Computed values

According to rVV10, a neutral S vacancy (site 7 of 8) in SnNb2MoS8 (P3m1) (36-atom cell) has an electronic density of states near the Fermi level (within about 0.4 eV) of 0.513 states/eV per atom and a largest local magnetic moment (spin contribution) of 0.379 μB. At the r²SCAN level, neutral Sb$_{Bi}$ in Bi$_2$Pd$_6$Sr$_3$Sb (P$\bar{3}$m1) (cell size N$_{atoms}$ = 36) shows an electronic density of states near the Fermi level (within about 0.4 eV) of 0.323 states/eV per atom. At the GGA-PBEsol level, Sc15TaAg8Zn8 (I4mm) shows an electronic density of states near the Fermi level (within about 0.4 eV) of 0.896 states/eV per atom. According to r²SCAN-L, cubic Laves phase Ir$_2$Yb has an electronic density of states near the Fermi level (within about 0.4 eV) of 0.865 states/eV per atom. At the r²SCAN-L level, V$_3$TiO$_8$ (Immm) shows an electronic density of states near the Fermi level (within about 0.4 eV) of 0.477 states/eV per atom, a spin polarization P close to the Fermi level of 97.76 % and a largest local magnetic moment (spin contribution) of 1.045 μB. According to HSE, Al$_3$NiRh$_2$TiHf$_2$ (Amm2) has an electronic density of states near the Fermi level (within about 0.4 eV) of 0.285 states/eV per atom. At the TM level, In$_{Ga}$ (9-fold site) in Ga$_4$Au$_6$Sr (P$\bar{6}$m2) (substitution level 1/12) shows an electronic density of states near the Fermi level (within about 0.4 eV) of 0.344 states/eV per atom. According to HSE, Sn$_2$InSe$_4$ (I$\bar{4}$2d) has an electronic density of states near the Fermi level (within about 0.4 eV) of 0.236 states/eV per atom. According to GFN1-xTB (tight binding), ordered Sn$_{0.1}$Ge$_{0.8}$Si$_{0.1}$ (R3m) has an electronic density of states near the Fermi level (within about 0.4 eV) of 0.097 states/eV per atom. At the r²SCAN level, Ge substituting for Sb in SrCu2SnSb2 (P-3m1) (1 in 8) shows an electronic density of states near the Fermi level (within about 0.4 eV) of 0.226 states/eV per atom. According to N12-SX, Ca substituting for Sr in Sr2Al3Sn (R-3m) (1 in 8) has an electronic density of states near the Fermi level (within about 0.4 eV) of 0.337 states/eV per atom. According to GAM, CuAgCr2Sn2Se8 (Imm2) has an electronic density of states near the Fermi level (within about 0.4 eV) of 0.272 states/eV per atom, a spin polarization P close to the Fermi level of 28.23 %, a largest local magnetic moment (spin contribution) of 3.414 μB and a mixing enthalpy with respect to Imma CuCrSnSe$_4$ and Imma AgCrSnSe$_4$ of 4.769 meV/atom. At the HSE level, neutral V$_{Zn}$ (12-fold site) in Zn$_5$YMg$_7$ (Cm) (cell size N$_{atoms}$ = 26) shows an electronic density of states near the Fermi level (within about 0.4 eV) of 0.346 states/eV per atom. According to LDA, Sn$_{Fe}$ in Cu$_4$FeS$_4$ (I$\bar{4}$2m) (substitution level 1/4) has an electronic density of states near the Fermi level (within about 0.4 eV) of 0.376 states/eV per atom, a spin polarization P close to the Fermi level of 35.76 %, a net spin magnetic moment per cell of 11.87 μB and a largest local magnetic moment (spin contribution) of 2.990 μB. At the HSE level, Ti substituting for Zr in Zr2MoFe3 (R-3m) (1 in 12) shows an electronic density of states near the Fermi level (within about 0.4 eV) of 0.499 states/eV per atom, a spin polarization P close to the Fermi level of -1.53 %, a net spin magnetic moment per cell of 2.984 μB and a largest local magnetic moment (spin contribution) of 3.010 μB. At the GGA-PBEsol level, Pb substituting for As in Pd7ZnAs2Te2 (I4/mmm) (1 in 4) shows an electronic density of states near the Fermi level (within about 0.4 eV) of 0.456 states/eV per atom. At the MS-PBEl level, Zn$_{Al}$ in AlRuZr (P31m) (substitution level 1/9) shows an electronic density of states near the Fermi level (within about 0.4 eV) of 0.681 states/eV per atom. According to r²SCAN, Cu$_{Mn}$ (site 3 of 3) in RhMn$_3$La$_2$P$_4$ (P$\bar{4}$m2) (substitution level 1/9) (remark: doubtful: the cells may be in different spin or electronic states, so their differences needn't come from the stated change) has an electronic density of states near the Fermi level (within about 0.4 eV) of 0.597 states/eV per atom and a net spin magnetic moment per cell of 29 μB. At the r²SCAN+SOC level, neutral Ti$_{Hf}$ in Ti$_4$HfN$_4$ (I4/m) (cell size N$_{atoms}$ = 36) shows an electronic density of states near the Fermi level (within about 0.4 eV) of 0.463 states/eV per atom. According to r²SCAN, Fe$_{Ni}$ in NiPt$_2$Cr (I$\bar{4}$m2) (substitution level 1/8) has an electronic density of states near the Fermi level (within about 0.4 eV) of 0.981 states/eV per atom, a spin polarization P close to the Fermi level of -12.82 %, a net spin magnetic moment per cell of 7.698 μB and a largest local magnetic moment (spin contribution) of 3.343 μB. According to AM05, neutral N$_{i}$ in nickel nitride (P6$_3$22) (cell size N$_{atoms}$ = 24) has an electronic density of states near the Fermi level (within about 0.4 eV) of 0.606 states/eV per atom. According to BEEF-vdW, neutral V$_{Mn}$ in CsCl-type RhMn (cell size N$_{atoms}$ = 32) has an electronic density of states near the Fermi level (within about 0.4 eV) of 0.874 states/eV per atom, a spin polarization P close to the Fermi level of 66.08 %, a net spin magnetic moment per cell of 59.26 μB and a largest local magnetic moment (spin contribution) of 3.441 μB. According to r²SCAN-L, neutral Ti$_{Mo}$ (site 1 of 3) in Mo$_3$TiZr$_2$N$_6$ (P312) (cell size N$_{atoms}$ = 36) has an electronic density of states near the Fermi level (within about 0.4 eV) of 0.348 states/eV per atom. According to GGA-PBEsol, P$_{S}$ in Y$_4$SeS$_2$ (R$\bar{3}$m) (substitution level 1/8) has an electronic density of states near the Fermi level (within about 0.4 eV) of 0.584 states/eV per atom.